| formula | case | theory | remark | activation barrier (from the adsorbed state) [eV] | transition-state energy (relative to the separated reactants) [eV] | reverse barrier [eV] |
|---|---|---|---|---|---|---|
| OH-terminated amorphous SiO2 (4.1 OH nm⁻²) | etch step (*O)2SiF2 + NH3(g) → (*O)SiF2(NH2) + *OH (NH3 breaking the Si-O back bond; once the site has reacted with 1 HF), Si center, neighbors before reaction F (1.57 Å), F (1.58 Å), O (1.59 Å) and O (1.61 Å), scission of the 1.59 Å bond, 1.45 nm² cell | r2SCAN+rVV10 | this method missed its lab check on barriers; a higher saddle may lie on the way; one patch of a glass that a learned potential made; one site of one small amorphous model; other bonds change too; the saddle covers only part of the step; the surface is metastable, as it has a lower form | 1.38 | 0.57 | 0.60 |